DFT results

At the LDA level, Ag1 Cu1 Ni4 Sn2 (#123) (+1.5% shear strain between [100] and [001]) shows a DOS near E_F (about ±0.2 eV) of 0.612 states/eV per atom.
At the SCAN level, Ge2 Si3 Sn1 (#156) shows a DOS near E_F (about ±0.2 eV) of 0.046 states/eV per atom.
At the PBE level, Br3 Cl3 K2 Ru1 (#160) (+1% biaxial strain in the (0001) plane) shows a DOS near E_F (about ±0.2 eV) of 0.655 states/eV per atom, a spin polarisation near the Fermi level of -99.99 %, a maximum site-projected spin moment of 1.425 μB, an energy relative to the unstrained structure of 0.277 meV atom⁻¹ and a mean biaxial stress (tension positive) of 0.206 GPa.
At the PBEsol level, Bi2 Ca1 Zr1 (#166) shows a DOS near E_F (about ±0.2 eV) of 0.284 states/eV per atom and a mean magnitude of the group velocity on the Fermi surface of 5.475 10⁵ m/s.